DFT results

According to r2SCAN+rVV10, EtSH adsorbed on hydroxylated tetragonal SrTiO3(001), SrO-ended, with 3.3 OH that bridge two Sr and 3.3 lattice OH per nm² (coverage 0.83 per nm², intact) (remark: the real surface's reconstruction is left out; the surface is metastable, as it has a lower form; at best metastable, as a reacted form is lower in r2SCAN+rVV10) has a shortest S_ads–Sr_surf bond distance of 3.15 Å, a shortest hydrogen bond donated by the adsorbate's S-H group, H···O distance of 1.74 Å and a largest change in S-H bond length on adsorption of 0.049 Å.